DFT results

formula  symmetry  theory  calculated bandgap energy [eV]  lab value
InSe  C2/m  sX-LDA  0.76  InSe (hexagonal): band gap 1.32 eV (30 K)